First-principles data

Q: What does SCAN+rVV10 give for rhenium incorporated on the silicon sublattice (Re(Si)) (site 1 of 2) in orthorhombic SiO₂ (#72) (sublattice concentration 1/12)?
A: The net spin magnetisation per cell is 1 Bohr magnetons and the largest local magnetic moment (spin contribution) is 0.791 Bohr magnetons.